Mo$_{2}$CoB$_{2}$ (space group No. 71), (001) in-plane biaxial strain of +1%
functional: HISS
electronic DOS in a window of about ±0.2 eV centered on the Fermi energy: 0.380 states/eV per atom
energy difference ΔE with respect to the unstrained lattice: 4.365 meV per atom
direction-averaged in-plane stress σ$_{ip}$ (positive for tension): 7.062 GPa

Y$_{2}$ScMg (space group No. 99)
functional: PET-OMat-S (machine-learned potential)
lowest ω$_{opt}$(Γ) (< 0 if imaginary): 96.68 cm-1

Cs2MoOF5 (space group I4mm), -1.2% biaxial strain in the (001) plane
functional: DFT-PBEsol
max. atomic spin moment m$_{s}$: 0.505 Bohr magnetons
energy difference ΔE with respect to the unstrained lattice: 0.436 meV per atom
direction-averaged in-plane stress σ$_{ip}$ (positive for tension): -0.279 GPa

BaMg$_{2}$O$_{3}$ (space group No. 71), at p = 4 GPa
functional: DSH
calculated smallest direct gap: 6.444 eV